DFT results

[MACE-MPA-0 (machine-learned potential)] CrCS (Pmn21), +0.8% biaxial strain in the (001) plane (remark: doubtful: it relaxed to a cell whose proportions differ from the given one's by over 8%): total energy per atom referenced to zero strain = 0.658 meV atom⁻¹, avg. in-plane stress (+ = tension) = 1.044 GPa
[MACE-MPA-0 (machine-learned potential)] TaTi3Si4 (Pmmm), -1.2% biaxial strain in the (100) plane: total energy per atom referenced to zero strain = 2.281 meV atom⁻¹, avg. in-plane stress (+ = tension) = -2.031 GPa
[PET-OMat-S (machine-learned potential)] RuFe2Pt (P4/mmm), +1% biaxial strain in the (001) plane, other dimensions held: total energy per atom referenced to zero strain = 2.809 meV atom⁻¹, avg. in-plane stress (+ = tension) = 3.318 GPa
[MACE-MPA-0 (machine-learned potential)] orthorhombic tridymite (SiO2) (C222_1), under uniaxial strain of +2% in the [001] direction: total energy per atom referenced to zero strain = 1.317 meV atom⁻¹, uniaxial normal stress (compression negative) = 1.233 GPa